Calculated properties

Crystal & Space group & Functional & Atomic volume [Å³ per atom] \\
\hline
Mn7O12 & P-1 & PBE & 10.5 \\